Simulation summary

| compound | symmetry | functional | net spin moment [Bohr magnetons per atom] |
|---|---|---|---|
| Au1 Sb1 Ti6 | Pm-3 | DFT-r2SCAN | 0.00 |
| MgIrF6 | P312 | DFT-r2SCAN | 0.00 |
| Cr1 Pd9 Sn2 | P4/mmm | DFT-r2SCAN | 0.00 |
| K2LiCu2Cl6 | C2/m | r2SCAN+rVV10 | 0.09 |